Computed values

| compound | space group | system | functional | lowest optical phonon at the zone centre (negative if imaginary) [cm⁻¹] |
|---|---|---|---|---|
| Au2MgZn | P4/mmm | on the lattice of Au2AgZn | SOGGA | 63.59 |
| MgNbRuNi | F-43m | - | SevenNet-l3i5 (machine-learned potential) | 111.6 |